DFT results

1. BH2OC(CH3)(CHC(CH3)(O)) adsorbed on Ir(111): rev-vdW-DF2 (remark: some starts fell apart, so it may be short-lived) shortest B-Ir distance (adsorbate B, surface Ir) 2.14 Å, shortest H-Ir distance (adsorbate H, surface Ir) 1.68 Å, shortest O-Ir distance (adsorbate O, surface Ir) 2.12 Å, shortest C-Ir distance (adsorbate C, surface Ir) 2.11 Å, longest boron-hydrogen bond length in the adsorbate 1.49 Å, B–O bond distance in the adsorbate 1.44 Å